DFT results

PBEsol run on P42/nmc polymorph of ZrO2 with an overall cation-site Y occupancy of 6.25%, a compensating O-site vacancy fraction of 1.56% and the dopants ordered to fill contiguous cation planes one at a time, perpendicular to the polar polymorph's c axis, stress-free, Zr30Y2O63 cell (remark: the same calculation in r2SCAN+rVV10 missed its lab check) finished: tr(ε^S)/3 (static, relative) = 43.0, lowest eigenvalue of the clamped static dielectric tensor = 22.4, middle eigenvalue of the static dielectric tensor at fixed strain = 52.5, maximum principal static dielectric constant, strain-clamped = 54.0
r2SCAN+rVV10 run on P42/nmc tetragonal ZrO2:(La,F), La on 6.25% of cation sites, F on 3.12% of anion sites, stress-free, one quasi-random Zr30La2O62F2 cell (remark: this method missed its lab check) finished: tr(ε^S)/3 (static, relative) = 47.7, lowest eigenvalue of the clamped static dielectric tensor = 20.1, middle eigenvalue of the static dielectric tensor at fixed strain = 58.3, maximum principal static dielectric constant, strain-clamped = 64.8
PBEsol run on rutile-structured TiO2 with Ti-site co-substitution of 1 Ca and 2 Ta per 16-f.u. supercell, lowest arrangement found, stress-free, space group P1, the ideal rutile cell's axes a ≤ b, single domain at 0 K and fixed strain (remark: the same calculation in r2SCAN+rVV10 missed its lab check; the rutile cell can't hold a distortion that may lower it; functionals disagree on how polar it is; the cell is polar, so this may be a frozen ferroelectric's response; undoped rutile TiO2 comes out much too soft) finished: Tr(ε_static)/3 = 195, static dielectric constant along a = 143, static dielectric constant along b = 148, ε_c(0) = 294
PBEsol run on Sn-substituted anatase TiO2 (1 Sn on Ti sites per 16 formula units), stress-free, space group P-4m2, the ideal anatase cell's axes a ≤ b, single domain at 0 K and fixed strain (remark: the same calculation in r2SCAN+rVV10 missed its lab check) finished: Tr(ε_static)/3 = 50.3, static dielectric constant along a = 61.8, static dielectric constant along b = 61.8, ε_c(0) = 27.3
r2SCAN+rVV10 run on tetragonal ZrO2 in P42/nmc with Ga at 6.25% and Sc at 6.25% of the cation sites and O vacancies at 3.12% of the O sites for charge neutrality, stress-free, one quasi-random Zr28Ga2Sc2O62 cell (remark: this method missed its lab check) finished: tr(ε^S)/3 (static, relative) = 30.2, lowest eigenvalue of the clamped static dielectric tensor = 27.1, middle eigenvalue of the static dielectric tensor at fixed strain = 31.0, maximum principal static dielectric constant, strain-clamped = 32.5
LDA run on O-deficient, Y-doped monoclinic ZrO2 (P21/c), 12.5% of cation sites holding Y and 3.12% of O sites empty for charge neutrality, stress-free, one quasi-random Zr28Y4O62 cell finished: tr(ε^S)/3 (static, relative) = 19.0, ε_∞ (mean) = 5.10, lowest eigenvalue of the clamped static dielectric tensor = 16.4, middle eigenvalue of the static dielectric tensor at fixed strain = 19.4, maximum principal static dielectric constant, strain-clamped = 21.1
LDA run on polar Pca2₁ phase of HfO2 with 3.12 cat.% Si and 3.12 cat.% Ti, stress-free, one quasi-random Hf30SiTiO64 cell finished: tr(ε^S)/3 (static, relative) = 24.3, static relative permittivity ε_r along the long axis a at constant strain = 20.4, static relative permittivity ε_r along the b axis at constant strain = 28.1, static k value along the polar c axis at fixed strain = 24.5
PBEsol run on anatase TiO2 supercell of 16 formula units with 2 Ti replaced by Nd and 1 O vacancy, lowest arrangement found, stress-free, space group P1, the ideal anatase cell's axes a ≤ b, single domain at 0 K and fixed strain (remark: the same calculation in r2SCAN+rVV10 missed its lab check; functionals disagree over twofold along one direction; the cell is polar, so this may be a frozen ferroelectric's response) finished: Tr(ε_static)/3 = 36.9, static dielectric constant along a = 35.9, static dielectric constant along b = 51.1, ε_c(0) = 23.8
LDA run on tetragonal P42/nmc HfO2 with Sn substituting 37.5% of the cations, stress-free, one quasi-random Hf20Sn12O64 cell (remark: the same calculation in r2SCAN+rVV10 missed its lab check; the tetragonal cell is distorted, and is tetragonal only on average; linear only in small fields) finished: tr(ε^S)/3 (static, relative) = 39.3, lowest eigenvalue of the clamped static dielectric tensor = 17.2, middle eigenvalue of the static dielectric tensor at fixed strain = 48.3, maximum principal static dielectric constant, strain-clamped = 52.3
LDA run on polar orthorhombic (Pca21) ZrO2 with Er on 6.25% of the cation sites and compensating vacancies on 1.56% of the O sites, (001) film at -2% biaxial strain, one quasi-random Zr30Er2O63 cell (remark: not checked against measurements) finished: tr(ε^S)/3 (static, relative) = 24.3, out-of-plane static dielectric constant at fixed strain = 28.6, ε_∞ (mean) = 5.42, static relative permittivity ε_r along the long axis a at constant strain = 19.8, static relative permittivity ε_r along the b axis at constant strain = 24.4, static k value along the polar c axis at fixed strain = 28.6
HSE06 run on Pca2_1 Hf0.5Zr0.5O2:Si with 3.12% Si on the cation sublattice and 3.12% uncompensated O vacancies on the O sublattice, stress-free, one quasi-random Zr16Hf15SiO62 cell (remark: not checked against measurements) finished: tr(ε^S)/3 (static, relative) = 23.3, ε_∞ (mean) = 4.85, static relative permittivity ε_r along the long axis a at constant strain = 20.3, static relative permittivity ε_r along the b axis at constant strain = 24.0, static k value along the polar c axis at fixed strain = 25.6
r2SCAN+rVV10 with PBEsol's Born charges and ε∞ run on BaZrO3 crystallized in a perovskite lattice, (001) film at +2% biaxial strain, space group Fmmm, pseudocubic axes a ≤ b, single domain at 0 K and fixed strain (remark: not checked against measurements) finished: Tr(ε_static)/3 = 80.6, static out-of-plane permittivity = 39.2, static dielectric constant along a = 94.8, static dielectric constant along b = 108, ε_c(0) = 39.2